(2×1)-O/Mo(110) with 1/2 ML of O at 3-fold sites, reaction MeOH → OMe* + H* (dissociative adsorption), 1.12 nm² surface cell by transition-state theory on r2SCAN+rVV10 (remark: this method missed its lab check on barriers) → log10 of the rate constant of crossing the barrier in s⁻¹ (from the adsorbed state, 100 °C) 10.1, log10 of the rate constant of crossing the barrier in s⁻¹ (from the adsorbed state, 200 °C) 10.7, log10 of the rate constant of crossing the barrier in s⁻¹ (from the adsorbed state, 300 °C) 11.1, log10 of the rate constant of crossing the barrier in s⁻¹ (from the adsorbed state, 400 °C) 11.4
otherwise H-covered Si(001)-2×1, reaction SiHCl3(g) → SiCl3* + H* (dissociative adsorption) at the two atoms of one dimer (bare Ge and bare Ge), 2.36 nm² cell by transition-state theory on rev-vdW-DF2//r2SCAN+rVV10 (remark: r2SCAN+rVV10 missed its lab check on barriers) → log10 of the rate constant of crossing the barrier in s⁻¹ (from the adsorbed state, 800 °C) 9.3, log10 of the rate constant of crossing the barrier in s⁻¹ (from the adsorbed state, 1000 °C) 9.7
H-covered Si(001)-2×1, reaction H* + H* → H2(g) (recombinative desorption) at neighbouring atoms of two dimers in one row (Si-H and Si-H), 2.36 nm² cell by transition-state theory on rev-vdW-DF2//r2SCAN+rVV10 (remark: r2SCAN+rVV10 missed its lab check on barriers) → log10 of the rate constant of crossing the barrier in s⁻¹ (400 °C) -1.2, log10 of the rate constant of crossing the barrier in s⁻¹ (600 °C) 2.3, log10 of the rate constant of crossing the barrier in s⁻¹ (800 °C) 4.5, log10 of the rate constant of crossing the barrier in s⁻¹ (1000 °C) 6.1
hydroxylated hexagonal La₂O₃(0001) surface with 10.0 OH/nm², reaction O-H* + AlCl3 → O-AlCl2* + HCl (first ligand exchange), 1.20 nm² surface cell by transition-state theory on rev-vdW-DF2//r2SCAN+rVV10 (remark: r2SCAN+rVV10 missed its lab check on barriers; the products lie above the transition state; the saddle may be that of another motion) → log10 of the rate constant of crossing the barrier in s⁻¹ (from an intermediate, 100 °C) -2.2, log10 of the rate constant of crossing the barrier in s⁻¹ (from an intermediate, 200 °C) 1.2, log10 of the rate constant of crossing the barrier in s⁻¹ (from an intermediate, 300 °C) 3.4, log10 of the rate constant of crossing the barrier in s⁻¹ (from an intermediate, 400 °C) 5.0
silanol-terminated SiO₂(101) in the α-cristobalite structure, αOH = 4.9 OH/nm² (single silanols only), reaction O-H* + Hf(MeCp)2Me(OMe) → O-Hf(MeCp)2Me* + MeOH (first ligand exchange), 1.63 nm² surface cell by transition-state theory on ωB97M-V//r2SCAN+rVV10 (remark: r2SCAN+rVV10 missed its lab check on barriers) → log10 of the rate constant of crossing the barrier in s⁻¹ (from the adsorbed state, 100 °C) 7.1, log10 of the rate constant of crossing the barrier in s⁻¹ (from the adsorbed state, 200 °C) 8.1, log10 of the rate constant of crossing the barrier in s⁻¹ (from the adsorbed state, 300 °C) 8.8, log10 of the rate constant of crossing the barrier in s⁻¹ (from the adsorbed state, 400 °C) 9.2
hydroxylated ZrO₂ (monoclinic) (1̄11), 4.5 bridging OH/nm^2, reaction O-H* + AlMe2Cl → O-AlMeCl* + CH4 (first ligand exchange), 1.33 nm² surface cell by transition-state theory on HSE06-D3(BJ)//r2SCAN+rVV10 (remark: r2SCAN+rVV10 missed its lab check on barriers; a lower path may exist) → log10 of the rate constant of crossing the barrier in s⁻¹ (from the adsorbed state, 100 °C) 5.5, log10 of the rate constant of crossing the barrier in s⁻¹ (from the adsorbed state, 200 °C) 7.1, log10 of the rate constant of crossing the barrier in s⁻¹ (from the adsorbed state, 300 °C) 8.2, log10 of the rate constant of crossing the barrier in s⁻¹ (from the adsorbed state, 400 °C) 8.9
Nb(110) with a terrace Cl coverage of 0.8 nm⁻², etch step *NbCl2 + *Cl → NbCl3(g) (the Nb is an adatom, and takes Cl from the terrace), 1.23 nm² surface cell by transition-state theory on rev-vdW-DF2//r2SCAN+rVV10 (remark: not checked against measurements; a higher saddle may lie on the way; the products lie above the transition state; the saddle may be that of another motion) → log10 of the rate constant of crossing the barrier in s⁻¹ (25 °C) 3.1, log10 of the rate constant of crossing the barrier in s⁻¹ (250 °C) 7.1, log10 of the rate constant of crossing the barrier in s⁻¹ (600 °C) 9.2
β-Si₃N₄(0001) with 6.0 × 10¹⁴ NH₂/cm² and 6.0 × 10¹⁴ NH/cm², etch step (*N)2SiF2 + HF(g) + MeOH(g) → (*N)SiF3 + *NH + CH3OH(g) (HF breaking the Si-N back bond, with MeOH as the proton's relay; once the site has reacted with 1 HF; the site also has a dative bond to *NH2), 1.50 nm² surface cell by transition-state theory on rev-vdW-DF2//r2SCAN+rVV10 (remark: r2SCAN+rVV10 missed its lab check on barriers; a lower adsorbed state, with the proton already passed, may exist; a lower path may exist) → log10 of the rate constant of crossing the barrier in s⁻¹ (from the adsorbed state, 25 °C) -7.9, log10 of the rate constant of crossing the barrier in s⁻¹ (from the adsorbed state, 250 °C) 0.4, log10 of the rate constant of crossing the barrier in s⁻¹ (from the adsorbed state, 600 °C) 4.9
bare AlN(10-10), reaction Hf(NMe2)4 → Hf(NMe2)3* + NMe2* (dissociative adsorption), 0.93 nm² cell by transition-state theory on RPBE//r2SCAN+rVV10 (remark: r2SCAN+rVV10 missed its lab check on barriers; a barrierless path may exist; a higher saddle may lie on the way; a lower path may exist; crowded by its periodic images; the saddle covers only a later part of the step) → log10 of the rate constant of crossing the barrier in s⁻¹ (from the start of the path, 100 °C) 11.5, log10 of the rate constant of crossing the barrier in s⁻¹ (from the start of the path, 200 °C) 11.8, log10 of the rate constant of crossing the barrier in s⁻¹ (from the start of the path, 300 °C) 12.0, log10 of the rate constant of crossing the barrier in s⁻¹ (from the start of the path, 400 °C) 12.2
H-passivated Ge(001)-(2×1) with −1.5% biaxial in-plane strain, reaction H* + H* → H2(g) (recombinative desorption) with one atom from each of two neighbouring top atoms that aren't dimerised (GeH-H and GeH-H), 2.48 nm² surface cell by transition-state theory on HSE06-D3(BJ)//r2SCAN+rVV10 (remark: r2SCAN+rVV10 missed its lab check on barriers; a lower path may exist) → log10 of the rate constant of crossing the barrier in s⁻¹ (300 °C) -3.0, log10 of the rate constant of crossing the barrier in s⁻¹ (400 °C) -0.2, log10 of the rate constant of crossing the barrier in s⁻¹ (500 °C) 1.9
InF₃(011̄2) facet, ligand transfer F* + SiCl2(CH3)2 → Cl* + SiFCl(CH3)2, which hands Cl to a top In atom (originally bonded to 6 F), 1.17 nm² surface cell by transition-state theory on ωB97M-V//r2SCAN+rVV10 (remark: r2SCAN+rVV10 missed its lab check on barriers) → log10 of the rate constant of crossing the barrier in s⁻¹ (from the adsorbed state, 150 °C) 9.5, log10 of the rate constant of crossing the barrier in s⁻¹ (from the adsorbed state, 250 °C) 10.1, log10 of the rate constant of crossing the barrier in s⁻¹ (from the adsorbed state, 350 °C) 10.4
biaxially strained (−1.5%) clean Si(001)-(2×1), reaction P (second layer) + Si (top layer) → P (top layer) + Si (second layer) (direct exchange between the top two layers; the two bonded atoms swap places directly, with no adatom or vacancy to help), 2.29 nm² surface cell by transition-state theory on rev-vdW-DF2//r2SCAN+rVV10 (remark: not checked against measurements; a higher saddle may lie on the way; its electronic state is in doubt) → log10 of the rate constant of crossing the barrier in s⁻¹ (400 °C) 4.2, log10 of the rate constant of crossing the barrier in s⁻¹ (600 °C) 6.3, log10 of the rate constant of crossing the barrier in s⁻¹ (800 °C) 7.6, log10 of the rate constant of crossing the barrier in s⁻¹ (1000 °C) 8.5
otherwise unpassivated GaN(101̄0) surface, reaction H* + H* → H2(g) (recombinative desorption) at two bonded surface atoms (Ga-H and N-H), 1.32 nm² surface cell by transition-state theory on r2SCAN+rVV10 (remark: this method missed its lab check on barriers) → log10 of the rate constant of crossing the barrier in s⁻¹ (700 °C) 1.2, log10 of the rate constant of crossing the barrier in s⁻¹ (900 °C) 3.3, log10 of the rate constant of crossing the barrier in s⁻¹ (1100 °C) 4.8
H-terminated Ge(110), reaction H* + H* → H2(g) (recombinative desorption) at two bonded surface atoms (Ge-H and Sn-H), 1.36 nm² surface cell by transition-state theory on rev-vdW-DF2//r2SCAN+rVV10 (remark: r2SCAN+rVV10 missed its lab check on barriers; a higher saddle may lie on the way; the surface rearranged as it relaxed) → log10 of the rate constant of crossing the barrier in s⁻¹ (300 °C) -0.3, log10 of the rate constant of crossing the barrier in s⁻¹ (400 °C) 1.8, log10 of the rate constant of crossing the barrier in s⁻¹ (500 °C) 3.3
clean amorphous HfO₂ surface, ligand transfer O* + Hacnac → O-H* + acnac* (acnac = 4-iminopent-2-en-2-olate), which hands acnac to a top Hf atom (originally bonded to 5 O), 1.19 nm² surface cell by transition-state theory on r2SCAN+rVV10 (remark: not checked against measurements; one patch of a glass that a learned potential made) → log10 of the rate constant of crossing the barrier in s⁻¹ (from the adsorbed state, 150 °C) 9.0, log10 of the rate constant of crossing the barrier in s⁻¹ (from the adsorbed state, 250 °C) 9.7, log10 of the rate constant of crossing the barrier in s⁻¹ (from the adsorbed state, 350 °C) 10.1
2×1 (001) face of Si with hydrogen on the spectator sites and one dimer made up of the first atom and one C atom, reaction Cl* + H* → HCl(g) (recombinative desorption) at neighbouring atoms of two dimers in one row (Si-Cl and Si-H), 2.36 nm² surface cell by transition-state theory on HSE06-D3(BJ)//r2SCAN+rVV10 with a CCSD(T) cluster correction (remark: r2SCAN+rVV10 missed its lab check on barriers; a state with two lone dangling bonds may have a lower, spin-polarized form; the saddle may be that of another motion) → log10 of the rate constant of crossing the barrier in s⁻¹ (400 °C) -9.7, log10 of the rate constant of crossing the barrier in s⁻¹ (600 °C) -4.0, log10 of the rate constant of crossing the barrier in s⁻¹ (800 °C) -0.5, log10 of the rate constant of crossing the barrier in s⁻¹ (1000 °C) 2.0
Re(0001) with a terrace O coverage of 1.0 nm⁻², etch step *ReO2 + *O → ReO3(g) (the Re is an adatom, and takes O from the terrace), 1.05 nm² surface cell by transition-state theory on r2SCAN+rVV10 (remark: not checked against measurements; a higher saddle may lie on the way; the products lie above the transition state) → log10 of the rate constant of crossing the barrier in s⁻¹ (25 °C) -8.9, log10 of the rate constant of crossing the barrier in s⁻¹ (250 °C) 0.5, log10 of the rate constant of crossing the barrier in s⁻¹ (600 °C) 5.5
hydroxylated α-Al₂O₃(0001) with 15.3 bridging OH/nm², reaction O-H* + Zr(NEtMe)4 → O-Zr(NEtMe)3* + HNEtMe (first ligand exchange), 1.37 nm² surface cell by transition-state theory on ωB97M-V//r2SCAN+rVV10 (remark: r2SCAN+rVV10 missed its lab check on barriers) → log10 of the rate constant of crossing the barrier in s⁻¹ (from the adsorbed state, 100 °C) 6.7, log10 of the rate constant of crossing the barrier in s⁻¹ (from the adsorbed state, 200 °C) 8.0, log10 of the rate constant of crossing the barrier in s⁻¹ (from the adsorbed state, 300 °C) 8.7, log10 of the rate constant of crossing the barrier in s⁻¹ (from the adsorbed state, 400 °C) 9.3
Rh(111) with a terrace Cl coverage of 4.0 nm⁻², etch step *RhCl2 + *Cl → RhCl3(g) (the Rh is an adatom, and takes Cl from the terrace), 0.99 nm² surface cell by transition-state theory on r2SCAN+rVV10 (remark: not checked against measurements; a higher saddle may lie on the way; its electronic state is in doubt; r2SCAN+rVV10's magnetism here may be an artefact; the products lie above the transition state) → log10 of the rate constant of crossing the barrier in s⁻¹ (25 °C) 7.4, log10 of the rate constant of crossing the barrier in s⁻¹ (250 °C) 9.6, log10 of the rate constant of crossing the barrier in s⁻¹ (600 °C) 10.8
otherwise clean InN(10-10), reaction Mg(C5H5)2(g) + NH2* → NH(MgC5H5)* + C5H6(g) (exchange with a surface group; the two bonds swap partners) at a surface In atom, a neighbouring N bears H, 1.61 nm² cell by transition-state theory on r2SCAN+rVV10 (remark: not checked against measurements; a higher saddle may lie on the way; a lower path may exist; the saddle covers only a later part of the step; the surface rearranged as it relaxed) → log10 of the rate constant of crossing the barrier in s⁻¹ (from the start of the path, 400 °C) -4.3, log10 of the rate constant of crossing the barrier in s⁻¹ (from the start of the path, 550 °C) -1.1, log10 of the rate constant of crossing the barrier in s⁻¹ (from the start of the path, 700 °C) 1.1